First-principles data

Sn7Ge9 [P1], neutral Ge_Sn defect (site 4 of 7), 32-atom cell, Sn-rich
functional: DFT-LDA
remark: doubtful: it includes the strain energy of another functional's geometry
defect formation enthalpy ΔH_f: 0.00 eV

YNa2KBr5Cl [P1]
functional: HSEsol
calculated VBM–CBM gap: 5.70 eV

Cs2TlRuF6 [Fm-3m], (110) surface, 6.5 Å film
functional: r²SCAN+D3(BJ)-ATM
specific surface energy: 0.20 J/m²

AlIn4Sb5(100) surface [I-4m2], 4.6 Å film
functional: hybrid DFT (HSE06)
calculated E_g (direct): 1.585 eV

AgCuPt3Ti [Pm]
functional: PBEsol+DMFT
largest persistent d-electron local moment in the paramagnet: 0.094 μB
largest instantaneous d-shell magnetic moment: 1.556 μB
effective mass enhancement: 1.056

Cd4ZnSe2Te3 [R3m]
functional: PET-OMat-S+D3(BJ) (machine-learned potential)
lowest q = 0 optical phonon frequency ν_opt (minus sign if imaginary): 19.82 cm^-1

Ni7Co4Fe(001) surface [P-1], 6.0 Å film
functional: BEEF-vdW
density of states N(E) averaged over approximately E_F ± 0.2 eV: 1.087 states/eV per atom
near-E_F spin polarization: -78.07 %
maximum atom-resolved spin moment: 2.779 μB

InAgAu(110) surface [I4mm], 7.6 Å film
functional: r²SCAN+SOC
workfunction: 4.48 eV